Computed values

Task: estimate the HSE06 hybrid DFT result for GaAl5P4As2 (P3m1).
Answer: computed widest band gap in the vicinity of the Fermi level 1.835 eV and computed energy gap between occupied and unoccupied states 1.835 eV